First-principles data

At the GGA-PBE level, TaNbC (Cm) shows a calculated density of 11.24 g/cm3 and an average nearest-neighbour interatomic distance of 2.195 Å.
At the PBE+D3(BJ) level, MoWSSe₃ (P3m1, #156) shows a calculated density of 7.952 g/cm3, an average nearest-neighbour interatomic distance of 2.488 Å, a unit cell dimension a of 3.243 Å, a c lattice constant of 12.58 Å and a mean distance between the molybdenum site and the 6 closest atoms of 2.519 Å.